thermal ALD of CoSi on Co/Si-terminated CoSi(100) from Co(acac)3, then SiHCl3, then H2, doses: 10 Pa for 2 s then 100 Pa for 10 s then 100 Pa for 10 s, with 5 s purges, acac: acetylacetonate
functional: a mean-field microkinetic model on optB88-vdW//rev-vdW-DF2 (worse than guessing on published processes)
remark: this model missed its lab check; the model has no sink for the precursor's carbon, so any that stays limits growth; some by-products' volatility is assumed; self-limited growth, off the film's composition, with solid C favoured
net Co loading per cycle at T = 300 °C: 0.18 atoms/nm²
net Si loading per cycle at T = 300 °C: 0.052 atoms/nm²

thermal ABC-type ALD of CoSi$_{2}$ (A = CoCl$_{2}$, B = Si$_{2}$Cl$_{6}$, C = H$_{2}$) on Si-terminated CoSi$_{2}$(111), doses: 10 Pa for 2 s then 100 Pa for 10 s then 100 Pa for 10 s, with 5 s purges
functional: a mean-field microkinetic model on RPBE//rev-vdW-DF2 (worse than guessing on published processes)
remark: this model missed its lab check; growth from the precursor alone may be false; some by-products' volatility is assumed; saturation is unsure, as dense layers rebuild the surface; self-limited growth, off the film's composition
net Co loading per cycle at T = 200 °C: 0.85 atoms/nm²
net Si loading per cycle at T = 200 °C: 0.00 atoms/nm²
net Co loading per cycle at T = 300 °C: 2.4 atoms/nm²
net Si loading per cycle at T = 300 °C: 0.00 atoms/nm²
net Co loading per cycle at T = 400 °C: 1.4 atoms/nm²
net Si loading per cycle at T = 400 °C: 0.00 atoms/nm²